DFT results

According to DFT (PBEsol), intermetallic Ti2WAl in P4/mmm, tetragonal (remark: without LO-TO splitting) has a top optical phonon of 315 cm-1.

At the PET-MAD-S 1.6 (machine-learned potential) level, B4P3Sb in Amm2 (+0.75% uniaxial strain along [001]) shows an energy relative to the unstrained cell of 0.542 meV/atom and a uniaxial stress, positive in tension of 1.815 GPa.

At the PET-OMat-S (machine-learned potential) level, Hf2TaNbC4 in Cmmm shows a bulk modulus of 264 GPa.

According to DFT (PBEsol), tantala in Cmmm, orthorhombic (pressurized to 4.5 GPa) has a lowest optical phonon at the zone centre (negative if imaginary) of -25.78 cm⁻¹.

According to PET-OMAD-S (machine-learned potential), Cd3Hg2S5 (cadmium mercury sulfide) in I-4m2, tetragonal has a mean lattice thermal conductivity at 300 K of 1.860 W/(m K), a lattice thermal conductivity across the c axis at 300 K of 2.158 W/(m K) and a mean lattice thermal conductivity at 300 K with a single isotope of each element of 1.881 W/(m K).

At the HSE06+BSE level, potassium hexafluorostannate in P-31m, trigonal shows a binding energy of the lowest direct exciton of 3.109 eV, an energy of the lowest bright exciton of 5.429 eV and a refractive index at 589 nm with excitons of 1.463.

According to DFT (PBEsol), Cs2InCl5 (cesium indium chloride) in I4mm, tetragonal has a shear modulus (Hill average) of 4.12 GPa, a Young's modulus (Hill average) of 10.89 GPa, an elastic constant C11 of 14.76 GPa, an elastic constant C12 of 7.05 GPa and an elastic constant C13 of 8.48 GPa.

According to HSE06 hybrid DFT, intermetallic ScAgZnAl in F-43m, cubic ((001) plane strained biaxially by +3%) (remark: without LO-TO splitting) has a top optical phonon of 252 cm-1.

According to DFT (PBEsol), Rb2Ag2ThS4 (rubidium silver thorium sulfide) in C2/m, monoclinic (remark: without LO-TO splitting) has a top optical phonon of 283 cm-1.

According to HSE06 hybrid DFT, Na2TlBiI6 (sodium thallium bismuth iodide) in R3, rhombohedral has a computed band gap of 2.8 eV.

At the rMGGAC level, CsAlSi (cesium aluminum silicide) in P63/mmc, hexagonal (remark: doubtful) shows a hole mass (harmonic mean over directions) of 0.293 m_e.

At the SG4 level, Cd7ZnTe8 (cadmium zinc telluride) in P3m1, trigonal shows a mean electron mass of 0.07 m_e.